Simulation summary

Bi3Rh6Te8Se (#1), intermediate defect pair | DFT (r2SCAN) | unit-cell edge length a 9.597 angstrom | cell parameter along the b axis 9.662 angstrom | c lattice constant 9.668 angstrom | minimum distance between the two selenium atoms 5.022 angstrom
(11-20) ScMgS2 surface (#166), 7.2 Å thin film | mBEEF | vacuum work function 3.05 eV
WTa3C3 (#160) | MACE-MPA-0 (machine-learned potential) | lowest optical-branch frequency at the BZ center (negative for an imaginary mode) 53.59 cm⁻¹
Al4CuAg2 (#44), point defect Va(Ag)^0 (next to 2 Ag, 9 Al and 1 Cu), 35-atom supercell | DFT (r2SCAN) | mean outward relaxation of the nearest neighbours around the defect -0.059 angstrom | maximum host-atom displacement 0.121 angstrom
BiLi9Sb2 (#71) | GW (G0W0@r²SCAN) | calculated VBM–CBM gap 1.22 eV
Cu4Pt5 (#1), point defect Va(Cu)^0 (site 2 of 4), 36-atom supercell | hybrid DFT (HSE06) | DOS within ~0.4 eV of EF 0.550 states/eV per atom
Sc2PdCu (P4/mmm) | DFT (PBEsol) | mean atomic volume 17.0 Å³/atom
GaIn5Se3S3 (#156), point defect Pb(Ga), 1/4 substitution | r²SCAN+rVV10 | energy of substitution 1.48 eV